Calculated properties

According to WC, tetragonal intermetallic CrRh$_{2}$Sn (space group P4/mmm) has a density of electronic states g(E) within roughly 0.4 eV on either side of the Fermi level of 0.711 states/eV per atom, a spin polarization near the Fermi level of 55.82 % and a largest local spin magnetic moment μ$_{spin}$ of 3.121 Bohr magnetons. According to r²SCAN, the point defect Fe$_{\mathrm{Ni}}$ (13-fold site) in cubic Ni$_{8}$N (nickel nitride) (space group Fm$\bar{3}$m) (1/32 substitution) has a lattice parameter a of 7.156 angstrom, an average distance from the dopant atom to the nearest neighboring atom of 1.904 angstrom and a ΔV/V (per-atom volumes) of 0.385 %. According to rVV10, In5Ga3Te2Se6 (space group Cm) has a softest optical mode frequency at q = 0 (negative if unstable) of 31.59 cm-1. According to LDA, a (1 0 0)-oriented surface of tetragonal RbKCaH$_{4}$ (rubidium potassium calcium hydride) (space group I4mm) (d$_{slab}$ = 6.6 Å) has a valence band maximum below the vacuum level of 4.0 eV. At the PBEsol level, rhombohedral intermetallic V$_{2}$WMo$_{2}$ (space group R$\bar{3}$m) shows a computed E$_{gap}$ of 0.0 eV. At the PBEsol level, the (1 1 0) tetragonal intermetallic FePt$_{2}$ surface (space group I4/mmm) (d$_{slab}$ = 9.6 Å) shows an E$_{surf}$ of 2.5 J/m^2. At the r2SCAN+SOC level, the point defect Ti$_{\mathrm{Al}}^{0}$ in rhombohedral Ti$_{3}$Nb$_{2}$Al$_{2}$C$_{3}$ (titanium niobium aluminum carbide) (space group R$\bar{3}$m) (40-atom simulation cell, with respect to the elemental phases) (remark: doubtful: it includes the strain energy of another functional's geometry) shows a formation energy E$_{f}$ of 1.1 eV. At the r²SCAN level, rhombohedral intermetallic Li$_{4}$BaBi$_{2}$ (space group R$\bar{3}$m) shows an electron effective mass m* of 0.39 m_0. According to HLE16, MgPb5S2Se4 (space group P-1) has a computed largest eigenvalue gap in the neighborhood of the Fermi level of 1.612 eV and a computed E$_{gap}$ (HOMO-LUMO) of 1.612 eV. At the r²SCAN level, tetragonal intermetallic AgZnGa (space group I4mm) shows a lattice parameter a of 3.476 angstrom, a lattice parameter c of 8.097 angstrom, a ρ of 8.250 g/cm3, a ⟨d$_{NN}$⟩ of 2.689 angstrom and a shortest nearest-neighbor distance of 2.688 angstrom. According to SevenNet-l3i5 (machine-learned potential), the point defect Vac$_{\mathrm{Rh}}^{0}$ in rhombohedral intermetallic RhNiCu$_{2}$ (space group R$\bar{3}$m) (36-atom simulation cell, with respect to the elemental phases) has a formation energy E$_{f}$ of 1.2 eV. At the PBEsol level, cubic intermetallic MgLaCuZn (space group F$\bar{4}$3m) shows a B$_{0}$ of 63 GPa.